Calculated properties

Compound  Space group  System  Functional  Remark  Result
MoSTe  P3m1, trigonal  -  LAK  -  near-Fermi-level density of states (DOS, window half-width ≈ 0.4 eV) 0.112 states/eV per atom
NiCo₇Fe₈  P4/mmm, tetragonal  -  LDA (VWN)  -  near-Fermi-level density of states (DOS, window half-width ≈ 0.4 eV) 0.926 states/eV per atom; near-EF spin polarization -59.15 %; maximum site-projected spin moment 2.754 μ_B
V₂W₂Se₇Te  P3m1, trigonal  -  PBE+D3(BJ)  -  near-Fermi-level density of states (DOS, window half-width ≈ 0.4 eV) 0.344 states/eV per atom; near-EF spin polarization -24.70 %; maximum site-projected spin moment 0.844 μ_B
Pd₇Pt₂Fe₂Mn  Pmm2, orthorhombic  -  PBEsol  -  near-Fermi-level density of states (DOS, window half-width ≈ 0.4 eV) 0.954 states/eV per atom; near-EF spin polarization -26.98 %; maximum site-projected spin moment 3.810 μ_B
PbCu₂SrSe₄  Ama2, orthorhombic  -  PBEsol  -  near-Fermi-level density of states (DOS, window half-width ≈ 0.4 eV) 0.507 states/eV per atom
V₂W₂S₇Se  Pm, monoclinic  -  PBE+D3(BJ)  -  near-Fermi-level density of states (DOS, window half-width ≈ 0.4 eV) 0.316 states/eV per atom; near-EF spin polarization -20.97 %; maximum site-projected spin moment 0.682 μ_B
MoWTa₂Se₈  P3m1, trigonal  under uniaxial strain of +1.5% in the [112̄0] direction  LAK  -  near-Fermi-level density of states (DOS, window half-width ≈ 0.4 eV) 0.320 states/eV per atom
Sn₂CuAu  P3m1, trigonal  -3.6% (0001) biaxial strain  r2SCAN  -  near-Fermi-level density of states (DOS, window half-width ≈ 0.4 eV) 0.322 states/eV per atom; average of the two in-plane principal stresses (tension taken as positive) -6.288 GPa
ReMo₃S₈  Imm2, orthorhombic  -0.5% (010) biaxial strain  GFN1-xTB (tight binding)  doubtful: it relaxed to a cell whose proportions differ from the given one's by over 8%  near-Fermi-level density of states (DOS, window half-width ≈ 0.4 eV) 0.229 states/eV per atom; E_strain 0.533 meV per atom; average of the two in-plane principal stresses (tension taken as positive) -0.908 GPa
TaWN2  P3m1  on the lattice of MoWN2  PBE  -  near-Fermi-level density of states (DOS, window half-width ≈ 0.4 eV) 0.363 states/eV per atom
In₂Pt₈Te  P4/mmm, tetragonal  -  PBEsol  -  near-Fermi-level density of states (DOS, window half-width ≈ 0.4 eV) 0.391 states/eV per atom
W₃K₂O₉  P3̄m1, trigonal  -  PBE  -  near-Fermi-level density of states (DOS, window half-width ≈ 0.4 eV) 0.166 states/eV per atom
AuAl₂  I4/mcm, tetragonal  at the lattice parameters of Al₂Cu  PBEsol  -  near-Fermi-level density of states (DOS, window half-width ≈ 0.4 eV) 0.278 states/eV per atom
NbTaC₂  Cm, monoclinic  under uniaxial strain of -0.5% in the [001] direction  PBE  -  near-Fermi-level density of states (DOS, window half-width ≈ 0.4 eV) 0.328 states/eV per atom
Ni₃Pt₂CoSi₆  P4mm, tetragonal  -1% (001) biaxial strain  r2SCAN  -  near-Fermi-level density of states (DOS, window half-width ≈ 0.4 eV) 0.248 states/eV per atom
NbTiO₄  P2₁, monoclinic  -  PBE  -  near-Fermi-level density of states (DOS, window half-width ≈ 0.4 eV) 0.459 states/eV per atom
W2MoVS8  Pmm2  -1% uniaxial strain along [001]  vdW-DF-C09  -  near-Fermi-level density of states (DOS, window half-width ≈ 0.4 eV) 0.241 states/eV per atom
Pb₈Sb₄OH₂  I4/mmm, tetragonal  -  vdW-DF  -  near-Fermi-level density of states (DOS, window half-width ≈ 0.4 eV) 0.287 states/eV per atom
Pt₄RuMoSi₆  Pm, monoclinic  -  PBEsol  -  near-Fermi-level density of states (DOS, window half-width ≈ 0.4 eV) 0.287 states/eV per atom
Ge₂BiSb₃Se₈  Cm, monoclinic  -  rev-vdW-DF2  -  near-Fermi-level density of states (DOS, window half-width ≈ 0.4 eV) 0.349 states/eV per atom
Nb₅HfCN₅  P3m1, trigonal  under 12 GPa  TPSS  -  near-Fermi-level density of states (DOS, window half-width ≈ 0.4 eV) 0.391 states/eV per atom
V₂Pb₃O₇  I4/mmm, tetragonal  -  LAK  -  near-Fermi-level density of states (DOS, window half-width ≈ 0.4 eV) 0.356 states/eV per atom
Cd₃Ag₂Au₃Pd₄  P3̄m1, trigonal  -  MS2  -  near-Fermi-level density of states (DOS, window half-width ≈ 0.4 eV) 0.335 states/eV per atom
Pt₂CoMn  Pmmm, orthorhombic  -  r2SCAN  -  near-Fermi-level density of states (DOS, window half-width ≈ 0.4 eV) 0.746 states/eV per atom; maximum site-projected spin moment 3.947 μ_B
VNb₃O₈  C222, orthorhombic  -  PBEsol  -  near-Fermi-level density of states (DOS, window half-width ≈ 0.4 eV) 0.308 states/eV per atom; near-EF spin polarization -12.50 %; maximum site-projected spin moment 0.753 μ_B
SnSi5C2Ge4  Cm  -  r2SCAN  -  near-Fermi-level density of states (DOS, window half-width ≈ 0.4 eV) 0.045 states/eV per atom
Ti₄Zr₃N₇  C2/m, monoclinic  under uniaxial strain of -0.8% in the [001] direction  PBE  -  near-Fermi-level density of states (DOS, window half-width ≈ 0.4 eV) 0.395 states/eV per atom
Pd₂CoRuSi₈  P4mm, tetragonal  -1.5% (001) biaxial strain  PBEsol  -  near-Fermi-level density of states (DOS, window half-width ≈ 0.4 eV) 0.299 states/eV per atom; E_strain 2.465 meV per atom; average of the two in-plane principal stresses (tension taken as positive) -1.567 GPa
SnInAgO₄  Pmc2₁, orthorhombic  -  PBEsol  -  near-Fermi-level density of states (DOS, window half-width ≈ 0.4 eV) 0.116 states/eV per atom
Ti₇HfSi₈  Pm, monoclinic  under uniaxial strain of +0.5% in the [010] direction  r2SCAN  -  near-Fermi-level density of states (DOS, window half-width ≈ 0.4 eV) 0.360 states/eV per atom; E_strain 0.191 meV per atom; axial stress under uniaxial loading (tensile positive) 1.026 GPa
Ni₅Pt₃CoFe₃  Pmm2, orthorhombic  +1% (001) biaxial strain  PBEsol  -  near-Fermi-level density of states (DOS, window half-width ≈ 0.4 eV) 0.902 states/eV per atom; near-EF spin polarization -49.91 %; maximum site-projected spin moment 2.940 μ_B; E_strain 2.335 meV per atom; average of the two in-plane principal stresses (tension taken as positive) 3.003 GPa
CdPdMn₂Sb₂  Pm, monoclinic  -  vdW-DF2  doubtful: the cells may differ in a second way, such as a distortion that only some of them made, so their differences needn't come from the stated change  near-Fermi-level density of states (DOS, window half-width ≈ 0.4 eV) 0.556 states/eV per atom; near-EF spin polarization -6.43 %; maximum site-projected spin moment 3.977 μ_B